Calculated properties

At the GGA-PBEsol level, HfZr3Si2Ge2 (Pm, #6) (with the lattice vectors of HfTi3Si2Ge2) shows an electronic density of states near the Fermi level (within about 0.2 eV) of 0.215 states/eV per atom.